Formula	Symmetry	Case	Functional	Remark	Result
(001)-oriented NbTi<sub>2</sub> surface	I4/mmm, No. 139	13.1 Å thin film	GGA-PBEsol	-	D(E) averaged from about 0.2 eV below to about 0.2 eV above E<sub>F</sub> 1.702 states/eV per atom
Mn<sub>2</sub>W	Fd-3m, No. 227	-	vdW-DF2	-	D(E) averaged from about 0.4 eV below to about 0.4 eV above E<sub>F</sub> 1.297 states/eV per atom
(001)-oriented Mo<sub>8</sub>WNb<sub>3</sub> surface	Immm, No. 71	9.5 Å thin film	GGA-PBEsol	-	surface formation energy 3.75 J m-2
Pt<sub>2</sub>CoFe	Cmmm, No. 65	Ni<sub>Fe</sub>, 1 of 8 replaced	GGA-PBEsol	-	ΔE<sub>sub</sub> 0.16 eV
Pd6Cu2Ge	C2/m	-	GGA-PBEsol	-	D(E) averaged from about 0.2 eV below to about 0.2 eV above E<sub>F</sub> 0.482 states/eV per atom; Hill-averaged shear modulus G<sub>H</sub> 57.32 GPa; VRH Young's modulus 155.9 GPa; Hill-averaged Poisson ratio 0.360; isotropic aggregate V<sub>P</sub> 4.850 km/s; v<sub>t</sub> (polycrystal) 2.266 km/s
Rb6Zn3PTe5	P-1	far pair	HSE06 hybrid DFT	-	minimum P–P separation 5.493 Å
SiC<sub>2</sub>N<sub>4</sub>	Pn-3m, No. 224	Ge<sub>N</sub>, 1 of 16 replaced	GGA-PBEsol	doubtful: the cell isn't fully relaxed	ΔE<sub>sub</sub> 5.32 eV
V<sub>2</sub>CaO<sub>5</sub>	P2<sub>1</sub>/m, No. 11	-	GW (G0W0 from HSE06)	doubtful	theoretical widest gap in the density of states around E<sub>F</sub> 3.995 eV
Ta<sub>2</sub>MnS<sub>6</sub>	C2/m, No. 12	two-dimensional crystal, 2-layer stack	rVV10	-	cleavage energy E<sub>cl</sub> 0.45 J m-2
(001)-oriented beta-SrHN surface	-	11.1 Å thin film	SG4	-	ionization potential (IP) 2.29 eV
Cu<sub>8</sub>Ba<sub>4</sub>Te<sub>3</sub>Se<sub>5</sub>	Pm, No. 6	-	r2SCAN meta-GGA	-	conduction-band effective mass 0.52 m_0
SnTaK<sub>2</sub>O<sub>6</sub>	Fm-3m, No. 225	neutral Sn<sub>i</sub>, 30-atom supercell, elemental reference states	r2SCAN meta-GGA	doubtful: it includes the strain energy of another functional's geometry	defect formation energy 0.04 eV
(010)-oriented Zn<sub>3</sub>MgO<sub>4</sub> surface	P2<sub>1</sub>/m, No. 11	6.0 Å thin film	DFT-LDA	doubtful: it includes the strain energy of another functional's geometry	surface formation energy 2.20 J m-2
8H-ZnS	P63mc	Bi substituting for S (site 1 of 4), 1 in 32	r2SCAN+rVV10	doubtful: the moment doesn't fit the electron count, so bands are partly filled on this k-mesh	M<sub>tot</sub> per cell 0.778 μB; largest local spin magnetic moment μ<sub>spin</sub> 0.193 μB
Ta<sub>2</sub>PdS<sub>4</sub>Te<sub>2</sub>	C2/m, No. 12	-	r2SCAN+D3(BJ)	-	D(E) averaged from about 0.4 eV below to about 0.4 eV above E<sub>F</sub> 0.194 states/eV per atom
Au<sub>4</sub>Pd<sub>4</sub>Ba<sub>3</sub>	I-42m, No. 121	neutral H<sub>i</sub>, 33-atom supercell, elemental reference states	GGA-PBEsol	-	defect formation energy -0.22 eV